Compound, Symmetry, System, Functional, Result, observed
Mg4SnS4Te, R3m, -, DFT-PBEsol, wavenumber of the lowest-lying optical phonon at the Brillouin zone centre (negative if imaginary) 60.45 1/cm, -
aluminum nitride (AlN), R3m, uniaxial strain ε = +1.6% along [0001], DFT (r2SCAN), wavenumber of the lowest-lying optical phonon at the Brillouin zone centre (negative if imaginary) 143.0 1/cm; mean κ_lat (T = 300 K) 214.3 W m-1 K-1; phonon thermal conductivity perpendicular to the c-axis at 300 K 238.9 W m-1 K-1; average lattice thermal conductivity of the isotopically pure crystal at 300 K 214.6 W m-1 K-1, "unstrained AlN (P63mc): thermal conductivity 170 W/(m K) (manufacturer's data), thermal conductivity 180 W/(m K) (substrate ceramic)"
ZrNb3C4, I4/mmm, -, DFT-PBEsol, wavenumber of the lowest-lying optical phonon at the Brillouin zone centre (negative if imaginary) 165.1 1/cm; basal-plane ρe-ph at 300 K 20.63 uOhm cm; phonon-limited resistivity along the c axis at 300 K 25.67 uOhm cm; λep 0.735; electron mean free path at 300 K 4.277 nm, -
LiLuAg2P2, P-3m1, -, MACE-MPA-0 (machine-learned potential), wavenumber of the lowest-lying optical phonon at the Brillouin zone centre (negative if imaginary) 65.19 1/cm, -
SrMgCu2Zn2, P-3m1, -, PET-OMAD-S (machine-learned potential), wavenumber of the lowest-lying optical phonon at the Brillouin zone centre (negative if imaginary) 83.33 1/cm, -
BaZrF6, Cmme, -1.5% biaxial strain in the (001) plane, PET-OMat-S (machine-learned potential), wavenumber of the lowest-lying optical phonon at the Brillouin zone centre (negative if imaginary) 58.27 1/cm, -
HfTiSn2C4, P3m1, -, PET-OMat-S (machine-learned potential), wavenumber of the lowest-lying optical phonon at the Brillouin zone centre (negative if imaginary) 53.18 1/cm, -
IrInO4, P21/c, -, DFT (r2SCAN), wavenumber of the lowest-lying optical phonon at the Brillouin zone centre (negative if imaginary) 101.1 1/cm, -
Au7Cu, Fm-3m, -, hybrid DFT (HSE06), wavenumber of the lowest-lying optical phonon at the Brillouin zone centre (negative if imaginary) 44.47 1/cm, -
CuInAl3GaO8, R3m, -, DFT-PBEsol, wavenumber of the lowest-lying optical phonon at the Brillouin zone centre (negative if imaginary) 81.37 1/cm, -
Nb5Cr, Cmmm, pressure: 5 GPa, DFT (r2SCAN), wavenumber of the lowest-lying optical phonon at the Brillouin zone centre (negative if imaginary) 128.3 1/cm, -
VGe, P213, using the RuGe cell parameters, DFT-PBEsol, wavenumber of the lowest-lying optical phonon at the Brillouin zone centre (negative if imaginary) 121.7 1/cm, -